Simulation summary

bare TiN(100), Mo(CO)6 adsorbed on a full inhibitor layer of 1-octanethiol (bound by OctSH → C8H17S* + ½ H2; 5.6 per nm²), 1.78 nm² cell
functional: r²SCAN+rVV10
d_min(O_molecule–H_inhibitor): 2.55 Å
Mo height of the precursor above the pristine layer's top heavy atom: 4.0 Å
net Bader charge of the adsorbed molecule: -0.02 e